Simulation summary

| compound | space group | functional | result |
|---|---|---|---|
| RhHf2As | P21/m, monoclinic | r²SCAN | electrons per atom (filled shells, Hf 5d) 2.9; band centre from the Fermi level (filled shells, Hf 5d) -2.57 eV; electrons per atom (filled shells, Rh 4d) 8.2; band centre from the Fermi level (filled shells, Rh 4d) -3.19 eV; electrons per atom (filled shells, As 4s) 1.5; band centre from the Fermi level (filled shells, As 4s) -12.18 eV |
| SrPdZn4 | Pmma | r²SCAN | permittivity at 633 nm (ε1) -12; permittivity at 633 nm (ε2) 10 |